At the r2SCAN+rVV10 level, the reaction Ti-O + HCl → Ti-Cl + H-O of one molecule with one Ti-O bond in amorphous SrTiO3 (at one 1.8 Å bond picked for a low transition state, with the attacked Ti bonded to 5 O, and the leaving O to 2 Ti and 1 Sr at angles of 95° and 143° to the bond, in the product) (remark: a learned potential made the glass; other bonds change too; the molecule falls apart with no barrier; the attacked bond doesn't fully break) shows a Bader effective charge of the Ti being attacked of 2.25 e, a Bader effective charge of the departing O atom of -1.37 e, a Bader charge on the Cl atom of the molecule of -0.78 e and a net Bader charge on the transferring H of 0.64 e.